## Rh3W in P6_3/mmc, (10-11) top surface, current along [-12-10], single crystal with fully diffuse surfaces
r2SCAN + a Boltzmann size-effect model results
remark: not checked against measurements; its bulk resistivity comes from a calculation that missed its lab check
square-wire resistivity at 295 K and 5 nm linewidth: 46.8 micro-ohm cm
square-wire resistivity at 295 K and 10 nm linewidth: 35.0 micro-ohm cm
square-wire resistivity at 295 K and 20 nm linewidth: 28.9 micro-ohm cm

## δ-Ni2Al3 in P-3m1, averaged over orientations, single crystal with fully diffuse surfaces
PBEsol + a Boltzmann size-effect model results
remark: not checked against measurements; its bulk resistivity comes from a calculation that missed its lab check
square-wire resistivity at 295 K and 5 nm linewidth: 33.7 micro-ohm cm
square-wire resistivity at 295 K and 10 nm linewidth: 19.6 micro-ohm cm
square-wire resistivity at 295 K and 20 nm linewidth: 12.4 micro-ohm cm
square-wire resistivity at 295 K and 50 nm linewidth: 7.98 micro-ohm cm

## orthorhombic NiSi in Pnma, (101) top surface, current along [010], single crystal with fully diffuse surfaces
r2SCAN + a Boltzmann size-effect model results
remark: not checked against measurements; its bulk resistivity comes from a calculation that missed its lab check
square-wire resistivity at 295 K and 5 nm linewidth: 34.0 micro-ohm cm
square-wire resistivity at 295 K and 10 nm linewidth: 21.8 micro-ohm cm
square-wire resistivity at 295 K and 20 nm linewidth: 15.4 micro-ohm cm

## ZrSi2-type LuGe2, (011) top surface, current along [100], single crystal with fully diffuse surfaces
r2SCAN + a Boltzmann size-effect model results
remark: not checked against measurements; its bulk resistivity comes from a calculation that missed its lab check
square-wire resistivity at 295 K and 5 nm linewidth: 48.2 micro-ohm cm
square-wire resistivity at 295 K and 10 nm linewidth: 34.4 micro-ohm cm
square-wire resistivity at 295 K and 20 nm linewidth: 27.8 micro-ohm cm

## Al2Pd in Fm-3m, averaged over orientations, single crystal with fully diffuse surfaces
PBEsol + a Boltzmann size-effect model results
remark: not checked against measurements; its bulk resistivity comes from a calculation that missed its lab check
square-wire resistivity at 295 K and 5 nm linewidth: 21.2 micro-ohm cm
square-wire resistivity at 295 K and 10 nm linewidth: 13.5 micro-ohm cm
square-wire resistivity at 295 K and 20 nm linewidth: 9.63 micro-ohm cm
square-wire resistivity at 295 K and 50 nm linewidth: 7.35 micro-ohm cm

## B19 WIr in Pmma, (101) top surface, current in that plane and perpendicular to [010], single crystal with fully diffuse surfaces
r2SCAN + a Boltzmann size-effect model results
remark: not checked against measurements; its bulk resistivity comes from a calculation that missed its lab check
square-wire resistivity at 295 K and 5 nm linewidth: 28.4 micro-ohm cm
square-wire resistivity at 295 K and 10 nm linewidth: 19.9 micro-ohm cm
square-wire resistivity at 295 K and 20 nm linewidth: 15.7 micro-ohm cm

## AlScNi2 in Fm-3m, averaged over orientations, single crystal with fully diffuse surfaces
r2SCAN + a Boltzmann size-effect model results
remark: not checked against measurements; its bulk resistivity comes from a calculation that missed its lab check
square-wire resistivity at 295 K and 5 nm linewidth: 33.6 micro-ohm cm
square-wire resistivity at 295 K and 10 nm linewidth: 23.1 micro-ohm cm
square-wire resistivity at 295 K and 20 nm linewidth: 18.1 micro-ohm cm
square-wire resistivity at 295 K and 50 nm linewidth: 15.3 micro-ohm cm

## B27-TiB, (001) top surface, current along [010], single crystal with fully diffuse surfaces
r2SCAN + a Boltzmann size-effect model results
remark: not checked against measurements; its bulk resistivity comes from a calculation that missed its lab check
square-wire resistivity at 295 K and 5 nm linewidth: 17.5 micro-ohm cm
square-wire resistivity at 295 K and 10 nm linewidth: 13.4 micro-ohm cm
square-wire resistivity at 295 K and 20 nm linewidth: 11.3 micro-ohm cm